Computed values

InTaF8 (P-1, no. 2)
functional: r2SCAN+rVV10
atomic volume: 15 A^3/atom